{"formula": "UWB4", "sg": "Cmmm, orthorhombic", "case": "+3% (001) biaxial strain", "xc": "HSE06", "DOS near EF (about ±0.4 eV) [states/eV per atom]": 0.280, "DOS spin polarization near EF [%]": -3.21}
{"formula": "Pb3ZrTiRuO9", "sg": "Amm2, orthorhombic", "case": "+2.4% (100) biaxial strain", "xc": "r2SCAN+rVV10", "DOS near EF (about ±0.4 eV) [states/eV per atom]": 0.124, "DOS spin polarization near EF [%]": -88.51, "maximum site-projected spin moment [μB]": 1.217, "E_strained − E_unstrained [meV/atom]": 10.88, "mean in-plane stress (negative in compression) [GPa]": 5.108}
{"formula": "La12PdAuIn4", "sg": "P-62m, hexagonal", "xc": "optPBE-vdW", "DOS near EF (about ±0.4 eV) [states/eV per atom]": 1.370}
{"formula": "BaAu2VSe4", "sg": "I222, orthorhombic", "case": "ferromagnetically ordered", "xc": "PBEsol", "DOS near EF (about ±0.4 eV) [states/eV per atom]": 0.343, "DOS spin polarization near EF [%]": 87.21, "maximum site-projected spin moment [μB]": 1.030}
{"formula": "La6SbBi5", "sg": "C2/m, monoclinic", "case": "-1.5% axial strain in the [100] direction", "xc": "r2SCAN", "DOS near EF (about ±0.4 eV) [states/eV per atom]": 0.122, "E_strained − E_unstrained [meV/atom]": 1.694, "uniaxial stress (tension positive) [GPa]": -0.954}
{"formula": "Ba6Zn2HgIn3", "sg": "Immm, orthorhombic", "xc": "optB88-vdW", "DOS near EF (about ±0.4 eV) [states/eV per atom]": 0.746}
{"formula": "Cd3Sn3Se5Te", "sg": "C2/m, monoclinic", "xc": "r2SCAN", "DOS near EF (about ±0.4 eV) [states/eV per atom]": 0.168}
{"formula": "CrRh3", "sg": "Pm-3m, cubic", "case": "parallel spin configuration", "xc": "LDA", "DOS near EF (about ±0.4 eV) [states/eV per atom]": 0.984, "DOS spin polarization near EF [%]": 32.28, "maximum site-projected spin moment [μB]": 1.405}
{"formula": "Mo2Se3Te", "sg": "P-1, triclinic", "case": "P-1-ordered, unlike-pair fraction 46%", "xc": "BEEF-vdW", "DOS near EF (about ±0.4 eV) [states/eV per atom]": 0.310}
{"formula": "NbPt4S6Se4", "sg": "P3m1", "xc": "OFR2", "DOS near EF (about ±0.4 eV) [states/eV per atom]": 0.216}
{"formula": "ZnMoN2", "sg": "P3m1", "xc": "LDA", "DOS near EF (about ±0.4 eV) [states/eV per atom]": 0.489}
{"formula": "PdNi4Cu4In3", "sg": "P3m1", "case": "at 9 GPa", "xc": "r2SCAN+rVV10", "DOS near EF (about ±0.4 eV) [states/eV per atom]": 0.473}
{"formula": "MnNi2Zn", "sg": "R-3m", "xc": "PBEsol", "remark": "not the ground state", "DOS near EF (about ±0.4 eV) [states/eV per atom]": 0.691, "maximum site-projected spin moment [μB]": 3.310}
{"formula": "SnGe11", "sg": "C222, orthorhombic", "xc": "PBEsol", "DOS near EF (about ±0.4 eV) [states/eV per atom]": 0.051}
{"formula": "FeIr2Zn", "sg": "P4/mmm, tetragonal", "case": "+1% (001) biaxial strain", "xc": "r2SCAN+SOC", "DOS near EF (about ±0.4 eV) [states/eV per atom]": 0.682, "maximum site-projected spin moment [μB]": 2.982, "max. abs. orbital moment on a single atom [μB]": 0.091}
{"formula": "Sn4P5N3", "sg": "R3, rhombohedral", "xc": "HSE06", "DOS near EF (about ±0.4 eV) [states/eV per atom]": 0.112}
{"formula": "Rh3Ni3Ru2Al8", "sg": "P4/mmm", "case": "+1% biaxial strain in the (001) plane, other dimensions held", "xc": "v2-sregTM", "DOS near EF (about ±0.4 eV) [states/eV per atom]": 0.352}
{"formula": "ZnFeO2", "sg": "Pmmm", "xc": "PBEsol+SOC", "DOS near EF (about ±0.4 eV) [states/eV per atom]": 0.686, "maximum site-projected spin moment [μB]": 3.424, "max. abs. orbital moment on a single atom [μB]": 0.117}
{"formula": "Cu2ZrTe3", "sg": "P21/m", "xc": "vdW-DF3-opt2", "DOS near EF (about ±0.4 eV) [states/eV per atom]": 0.192}
{"formula": "MnPdPt2Ni2", "sg": "P2/m, monoclinic", "case": "lattice fixed to that of MnFePt2Ni2", "xc": "r2SCAN", "DOS near EF (about ±0.4 eV) [states/eV per atom]": 0.986, "maximum site-projected spin moment [μB]": 3.816}
{"formula": "Zr3PtS4Te4", "sg": "P2/m, monoclinic", "xc": "rev-vdW-DF2", "DOS near EF (about ±0.4 eV) [states/eV per atom]": 0.369}
{"formula": "Ta3NiO8", "sg": "Cm", "xc": "MS0", "DOS near EF (about ±0.4 eV) [states/eV per atom]": 0.144, "DOS spin polarization near EF [%]": -7.84, "maximum site-projected spin moment [μB]": 1.715}
{"formula": "P", "sg": "P2/m", "lab value": "P (plastic crystal phase): shear modulus 1.8 GPa; P (white, I-43m): Young's modulus 4.61 GPa, Poisson's ratio 0.335", "xc": "HSE06+D3(BJ)", "DOS near EF (about ±0.4 eV) [states/eV per atom]": 0.037, "modulus of rigidity (Hill average) [GPa]": 32.63, "isotropic Young's modulus in the Voigt–Reuss–Hill (VRH) scheme [GPa]": 76.82, "ν_VRH": 0.177}
{"formula": "Nb3Ru5Cu4", "sg": "Pmmm", "xc": "PBEsol", "DOS near EF (about ±0.4 eV) [states/eV per atom]": 0.657, "modulus of rigidity (Hill average) [GPa]": 101.7, "isotropic Young's modulus in the Voigt–Reuss–Hill (VRH) scheme [GPa]": 267.6, "ν_VRH": 0.316, "aggregate compressional wave velocity VP [km s⁻¹]": 5.991, "polycrystalline transverse sound velocity [km s⁻¹]": 3.107}